Calculations on neutral Zr_Hf (site 1 of 3) in ZrHfCN [P3m1] (36-atom supercell) with MS-PBEl yield a density of states within about 0.4 eV of the Fermi energy of 0.222 states/eV per atom.
Calculations on neutral H_i in AlIn5 [Cmmm] (36-atom supercell) with HSE06 yield a density of states within about 0.4 eV of the Fermi energy of 0.387 states/eV per atom.
With r²SCAN, we obtain for Y_Ca in Al4MgCa [F-43m] (1 of 8 replaced) (remark: doubtful) a density of states within about 0.4 eV of the Fermi energy of 0.496 states/eV per atom.
With vdW-DF-C09, we obtain for neutral v_O in Bi3Ba6O2 [I4/mmm] (33-atom supercell) a density of states within about 0.4 eV of the Fermi energy of 0.452 states/eV per atom.
With PBEsol, we obtain for Pt substituting for Pd (next to 8 Pd and 4 Sn) in Pd2AgSn [P4/mmm] (1 in 16) a density of states within about 0.4 eV of the Fermi energy of 0.479 states/eV per atom.
Calculations on V substituting for Co in TaCo2Al [Fm-3m] (1 in 16) with PBEsol (remark: doubtful) yield a density of states within about 0.4 eV of the Fermi energy of 0.622 states/eV per atom, a spin polarisation of the electronic states near the Fermi level of 6.81 %, a total spin magnetic moment of the cell of 11.59 μB and a largest on-site spin moment of 0.998 μB.
Calculations on ScCaB4 [P6/mmm] with PBEsol yield a density of states within about 0.4 eV of the Fermi energy of 0.251 states/eV per atom.
With optB88-vdW, we obtain for Co2Y5Si [Fmmm] a density of states within about 0.4 eV of the Fermi energy of 1.008 states/eV per atom.
With rVV10, we obtain for Sn substituting for Mn (next to 3 F and 3 S) in LiMn3S4F2 [P-3m1] (1 in 9) a density of states within about 0.4 eV of the Fermi energy of 0.282 states/eV per atom, a spin polarisation of the electronic states near the Fermi level of 8.28 %, a total spin magnetic moment of the cell of 32.39 μB and a largest on-site spin moment of 4.277 μB.
With PBEsol, we obtain for Ga4NAs3 [Amm2] a density of states within about 0.4 eV of the Fermi energy of 0.152 states/eV per atom.
Calculations on Mn_Nb in AlRu2Nb [Fm-3m] (1 of 8 replaced) with HSEsol yield a density of states within about 0.4 eV of the Fermi energy of 0.095 states/eV per atom, a spin polarisation of the electronic states near the Fermi level of 60.22 %, a total spin magnetic moment of the cell of 2.06 μB and a largest on-site spin moment of 3.682 μB.
With LAK, we obtain for Ti3Ta5Si8 [Cm] a density of states within about 0.4 eV of the Fermi energy of 0.463 states/eV per atom.
With r²SCAN, we obtain for La2Mg3Ba [P4/mmm] a density of states within about 0.4 eV of the Fermi energy of 0.970 states/eV per atom.
Calculations on Sb_Te in Te [Pm-3m] (1 of 64 replaced) with r2SCAN+rVV10 yield a density of states within about 0.4 eV of the Fermi energy of 0.565 states/eV per atom.
With r2SCAN+SOC, we obtain for Hf substituting for Ti in MgTi3N [R-3m] (1 in 21) a density of states within about 0.4 eV of the Fermi energy of 0.704 states/eV per atom.
With HSE06, we obtain for AuVTi2 [P4_2/mmc] a density of states within about 0.4 eV of the Fermi energy of 0.681 states/eV per atom.